We ran r2SCAN on a neutral Al-site vacancy in AlN [F-43m, #216] (54-atom cell) and found that its average outward displacement of the defect's nearest neighbors is 0.205 Å and its max. displacement of host atoms is 0.205 Å.